Calculated properties

Task: estimate the r²SCAN on HSE06 geometries result for Ca on Al's site next to Ge on Al's site in wurtzite AlN (P63mc) (charge -1, spin 1/2, about C1 symmetry, nucleus: Al with 4 N at 1.88 to 1.90 Å, 5.15 Å from the atom with the most spin) (remark: this charge is never the stable one; the isotropic part lacks core polarization).
Answer: ²⁷Al Fermi contact coupling A<sub>iso</sub> 15.0 MHz and ²⁷Al anisotropic hyperfine constant b (A∥ = a + 2b) 0.54 MHz

Task: estimate the GGA-PBEsol result for the band of the skeletal bend at C bonded to As and three C (mixed with the rock of CH3 bonded to C; the lower in wavenumber of 2 such; 2 modes per cell) at the reacting site after the step AsH2C(CH3)3(g) → AsHC(CH3)3* + H* (at two bonded surface atoms (bare Al and bare As)) on bare (110) face of AlAs (1.4 nm² cell) (remark: not checked against measurements; the product may have lower forms; rough, from few k-points).
Answer: infrared intensity per cell, sum of the two in-plane polarizations 4.8 km/mol

Task: estimate the r²SCAN+rVV10 result for a free-standing (111) film of 6 cation layers cut from polar orthorhombic (Pca21) ZrO2 (polar axis c, with 1 × (OH⁻ added on the positive face and H⁺ added on the negative face), doped with 1 La for Zr and 1 interstitial H per 46 Å² cell, dopants in the outermost cation layer at the polarization's negative face) (remark: not checked against measurements).
Answer: average ECN of La 6.5, average length of the bonds formed by lanthanum 2.452 Å, mean Bader charge q<sub>B</sub> of lanthanum 2.20 e, minimum La–H distance 4.33 Å and mean change in the vectors of bonds distant from the dopant sites 0.00 Å

Task: estimate the HSE result for the Sr-Ti pair (Sr<sub>Hf</sub>–Ti<sub>Hf</sub>) in monoclinic HfO<sub>2</sub> (charge -1, spin 1/2, about C1 symmetry, nucleus: O with 1 O at 2.12 Å and 3 Hf at 2.13 to 2.20 Å, with the most spin) (remark: this charge is never the stable one).
Answer: p contribution to the site's PAW-sphere spin magnetisation 0.504 electrons

Task: estimate the HSE result for a threefold As with two Ga and one As neighbour, carrying a dangling bond, near the interface of Al<sub>2</sub>O<sub>3</sub> on As-terminated GaAs(001) (1.2 Å into the GaAs from interface 1, the upper As-terminated (001) face of GaAs against Al2O3, total charge 0, reaction: As• + HF → As-F + H) (remark: one path at one site in one model; the dangling bond's spin starts on another atom; the released atom ends up bonded, not free; an end point may not be fully relaxed; the path dips below its start; not checked against measurements).
Answer: energy of the initial state with respect to the neutral dangling bond plus free HF -0.24 eV

Task: estimate the r²SCAN+rVV10 result for the band of the rock of CH3 bonded to Si (the 3rd highest in wavenumber of 3 such; one mode per cell) at the reacting site after the step O-H* + SiMe3(NMe2) → O-SiMe3* + HNMe2 on TiN(111), with a full layer of O in the places of the next N, and H on one O in three (0.9 nm² cell) (remark: not checked against measurements; an idealized termination; the product may have lower forms).
Answer: infrared intensity I<sub>⊥</sub> (per cell, field perpendicular to the surface plane) 0.0 km/mol

Q: What does PBEsol on HSE06 geometries give for the C-La pair (C<sub>O</sub>–La<sub>Hf</sub>) in ordered Hf<sub>0.5</sub>Zr<sub>0.5</sub>O<sub>2</sub> (Pc) (polar orthorhombic phase, Hf and Zr in alternate (001) planes, charge 0, spin 1/2, on the O site with 2 Hf and 2 Zr at a mean 2.19 Å, about C1 symmetry, nucleus: C with 1 O at 1.40 Å, 2 Zr at 2.15 to 2.59 Å, 1 Hf at 2.17 Å and 1 La at 2.58 Å, part of the defect and with the most spin) (remark: this charge is never the stable one)?
A: The isotropic ¹³C hyperfine coupling constant is 28.4 MHz, the ¹³C anisotropic hyperfine parameter b (A∥ = a + 2b) is 48.2 MHz and the Voronoi atomic spin population ρ is 0.529 electrons.

Task: estimate the r²SCAN result for substitutionally Nb-doped MgZnO<sub>2</sub> (Pmc21, 6.25% of Zn sites, 1.3×10²¹ cm⁻³) (ordered alloy, periodic array of neutral dopants, at the undoped r2SCAN lattice) (remark: the same calculation in HSE06 missed its lab check).
Answer: [m<sub>opt</sub>(SOC) − m<sub>opt</sub>(no SOC)]/m<sub>opt</sub>(no SOC) for the rigid-band pristine host with the same number of electrons 0.0 %

Q: What does transition-state theory on r²SCAN+rVV10 give for the reaction O-W(NtBu)2(NMe2)* + H2 → O-WH(NtBu)2* + HNMe2 (co-reactant's ligand exchange; following O-H* + W(NtBu)2(NMe2)2 → O-W(NtBu)2(NMe2)* + HNMe2; the grafted W is bonded to one O of the surface) on α-cristobalite SiO<sub>2</sub>(101) slab with 4.9 single Si–OH groups per square nanometer of surface (1.63 nm² cell) (remark: this method missed its lab check on barriers)?
A: The base-10 logarithm of the forward reaction rate (s⁻¹ per vacant site) for the gaseous reactant at 1 Torr and 100 °C is -14.2, the base-10 logarithm of the forward reaction rate (s⁻¹ per vacant site) for the gaseous reactant at 1 Torr and 200 °C is -10.4, the base-10 logarithm of the forward reaction rate (s⁻¹ per vacant site) for the gaseous reactant at 1 Torr and 300 °C is -8.0 and the base-10 logarithm of the forward reaction rate (s⁻¹ per vacant site) for the gaseous reactant at 1 Torr and 400 °C is -6.3.

Q: What does optB88-vdW on rev-vdW-DF2 geometries give for an ordered monolayer of the phosphonic acid C11H25O4P (R-PO(OH)2 → RPO3H* + H*, R = 11-hydroxyundecyl, H* on a surface anion) on bare m-ZrO<sub>2</sub>(-111) surface (remark: this kind of calculation missed its lab check; at one density or more, a proton has passed between the heads, so the equation gives their average form; at one density or more, protons moved, so the layer isn't quite the equation's product)?
A: The surface coverage giving the lowest energy per molecule, out of 2.25 and 4.51 is 2.25 molecules/nm².

Task: estimate the ωB97M-V/SMD//B3LYP-D4 with 12 explicit outer waters plus a DLPNO-CCSD(T) correction found without them result for the formation of [Hf(C<sub>4</sub>H<sub>3</sub>O<sub>5</sub>)(OH)<sub>3</sub>]²⁻ and 3 H<sub>2</sub>O from [Hf(OH)<sub>6</sub>]²⁻ and C<sub>4</sub>H<sub>6</sub>O<sub>5</sub> in aqueous solution (ligand, in any protonation state: L-malate) (remark: not checked against measurements, and ωB97M-V/SMD's mean absolute error on binding constants is 2.5 log units; a structure keeps a stray imaginary mode).
Answer: log10 equilibrium constant (25 °C) 14.8

Q: What does r²SCAN give for the W-O pair (W on Ru's site and interstitial O) in Ru (P6<sub>3</sub>/mmc) (96-site supercell, 1.92 Å apart, sharing no host neighbours, O beside 3 Ru)?
A: The excess relaxation volume of the pair over the two separated defects combined is -0.1 Å³, the greatest distance moved by a host atom is 0.38 Å, the Bader charge on W is 1.12 e, the shortest W-Ru interatomic distance is 2.54 Å, the displacement of W from the ideal lattice site is 0.23 Å and the Bader charge on O is -1.03 e.

Task: estimate the HSE06 on r²SCAN geometries result for a Ga atom (bonded to 4 O at 1.84 to 1.88 Å) (the lower in coupling of 2 such) in amorphous indium gallium oxide with an atomic In:Ga ratio of 1:5 (defect-free, quenched sample 8) (remark: such values missed their lab check; a learned potential made the glass).
Answer: quadrupole interaction constant C_Q of the ⁷¹Ga nucleus -16.6 MHz

Task: estimate the result of a mean-field microkinetic model on rev-vdW-DF2 (worse than guessing on published processes) for thermal ALD of ZrSi2 on Si-terminated ZrSi2(021) (axes c < a < b) from ZrCpCl3, then SiH3CH3 (doses: 10 Pa for 2 s then 100 Pa for 10 s, with 5 s purges) (remark: this model missed its lab check; the model has no sink for the precursor's carbon, so any that stays limits growth; no growth of ZrSi2, with solid C favoured; that may be false, as this functional puts deposition too far uphill).
Answer: net per-cycle Si growth at 400 °C 0.00 atoms/nm² and net per-cycle Zr growth at 400 °C 0.00 atoms/nm²

Q: What does HSE06 on r²SCAN geometries give for an O atom (bonded to 1 In, 2 Ga and 1 Zn at 1.94 to 2.10 Å) (the lower in coupling of 2 such) in amorphous In-Ga-Zn oxide (In:Ga:Zn = 1:2:1) (defect-free, quenched sample 8) (remark: such values missed their lab check; a learned potential made the glass)?
A: The ¹⁷O quadrupole coupling C_Q (eQV_zz/h) is -2.65 MHz.

Q: What does HSE give for Bi on the Al site in ordered In<sub>0.125</sub>Al<sub>0.875</sub>N (Cm) (an ordered alloy, on the 2a site with 4 N neighbours at a mean 1.91 Å) (remark: spin-orbit coupling matters here, and is left out; a charge may not be stable; the host's gap may be too narrow)?
A: The acceptor ionization energy (0/-) is 4.43 eV and the (0/-) CTL below the CBM is 0.11 eV.

Task: estimate the ωB97M-V without VV10//ωB97X-D3(BJ) result for gaseous WOCl4(thf) (name: tetrachlorooxo(tetrahydrofuran)tungsten) (remark: not checked against measurements).
Answer: mean static electronic polarizability ⟨α⟩ 23.0 Å³

Task: estimate the PBE0-D3(BJ)//ωB97X-D3(BJ) result for the gas-phase oxygen atom transfer (OAT) reaction of IrCl(CO)<sub>2</sub> with N<sub>2</sub>O forming IrOCl(CO)<sub>2</sub> and N<sub>2</sub> (remark: the same calculation in ωB97M-V missed its lab check on activation energies; strong spin-orbit coupling is left out; a far lower saddle may exist).
Answer: H(TS) − H(separated reactants) at 298 K on the triplet (S = 1) surface 196.7 kJ/mol

Task: estimate the rev-vdW-DF2 result for the RuF5* → RuF4* + F* step on CsCl-type RuSi(110) with Ru/Si termination and a N(CH3)2 precoverage of 3.1 nm⁻² (0.97 nm² cell) (remark: this method missed its lab check on clean surfaces' barriers; an adsorbed state may be short-lived; the saddle has no imaginary mode on a rigid slab).
Answer: barrier height from the adsorbed reactant to the transition state 0.07 eV

Q: What does transition-state theory on RPBE//r²SCAN+rVV10 give for the etch step (*N)2(*NH)SiF + COF2(g) → (*N)2SiF2 + *NH(COF) (COF2 breaking the Si-N back bond (to *NH)) on amorphous Si3N4 with 4.3 F and 4.3 NH per nm² (at the Si that starts bonded to F at 1.59, N at 1.69, N at 1.80 and N at 1.84 Å, whose 1.69 Å bond breaks, 1.16 nm² cell) (remark: r2SCAN+rVV10 missed its lab check on barriers; its edge-sharing tetrahedra may be unusually reactive; one patch of a glass that a learned potential made; one site of one small amorphous model; the path runs on past a lower adduct; the surface is metastable, as it has a lower form)?
A: The base-10 logarithm of the reaction rate in s⁻¹ per unoccupied site, starting from the gaseous reactant at 1 Torr and 25 °C is -39.6, the base-10 logarithm of the reaction rate in s⁻¹ per unoccupied site, starting from the gaseous reactant at 1 Torr and 250 °C is -22.4 and the base-10 logarithm of the reaction rate in s⁻¹ per unoccupied site, starting from the gaseous reactant at 1 Torr and 600 °C is -13.2.

Q: What does HISS give for a C vacancy with added 2 H near the interface of nitrided SiO2 on the polar faces of 4H-SiC (3.8 Å into the 4H-SiC from interface 1, the Si face, (0001), of 4H-SiC against nitrided SiO2) (remark: one site in one model; a metastable level in HSE06; the same calculation in HSE06 missed its lab check)?
A: The E(0/-1) − E<sub>V</sub> in terms of the 4H-SiC valence band edge is 3.45 eV and the E(-1/-2) − E<sub>V</sub> in terms of the 4H-SiC valence band edge is 3.44 eV.

Q: What does LDA on r²SCAN+rVV10 geometries give for an orthorhombic (Pca2_1) ZrO<sub>2</sub>(111) ferroelectric capacitor with Ru(0001) electrodes at zero bias (6 cation planes thick, hcp Ru strained to fit the film, abrupt single-domain model, polarization counted from cubic fluorite, with 1/2 O removed and 1/2 N added for each outermost cation at its top interface, polarized away from the top interface) (remark: not checked against measurements)?
A: The out-of-plane electric field E<sub>film</sub> (negative if opposed to the polarization P) is 1.8 MV/cm.

Q: What does CCSD(T)//ωB97X-D3(BJ) give for the gas-phase oxidative addition Rh(MeCp) + Cl2 → Rh(MeCp)Cl2 (remark: the same calculation in ωB97M-V missed its lab check on transition metals' reaction enthalpies)?
A: The ΔH<sub>rxn</sub> at 298 K is -478.7 kJ/mol.

Q: What does r²SCAN give for Si<sub>2</sub>N<sub>2</sub>O (Cmc2<sub>1</sub>) (sinoite structure, axes c < b < a, in tension along [100], other stresses relaxed)?
A: The true stress in tension at 1% strain is 2.96 GPa, the true stress in tension at 2.5% strain is 7.45 GPa, the true stress in tension at 5% strain is 15.0 GPa, the true stress in tension at 7.5% strain is 22.5 GPa, the true stress in tension at 10% strain is 29.9 GPa and the true stress in tension at 12.5% strain is 37.0 GPa.